DFT results

## amorphous Si<sub>3</sub>N<sub>4</sub> film surface with NH<sub>2</sub> and NH site densities of 4.3 and 4.3 nm⁻², respectively, reaction [C5HF6O2]* + MoCl5 → Cl* + [C5HF6O2]MoCl4 at a full inhibitor layer of hexafluoroacetylacetone (enol) (bound by Hhfac + NH2* → C5HO2F6* + NH3; 1.7 per nm²), 1.16 nm² cell, gas at 10 Pa
transition-state theory on optB88-vdW//r²SCAN+rVV10 results
remark: not checked against measurements; a higher saddle may lie on the way; its edge-sharing tetrahedra may be unusually reactive; one patch of a glass that a learned potential made; the slab has a lower form; with estimated vibrations
lg(k/s⁻¹) for the reaction starting from the adsorbed state, 400 °C: -5.1